{"formula": "gaseous RhCl3", "case": "name: rhodium trichloride", "xc": "ωB97X-D3(BJ)", "remark": "a ground state's spin is unsure", "Rh–Cl interatomic distance (central atom to ligand) [Å]": 2.157, "smallest angle subtended at rhodium by two bonded chlorine atoms [deg]": 104, "θ_max(Cl–Rh–Cl) [deg]": 105}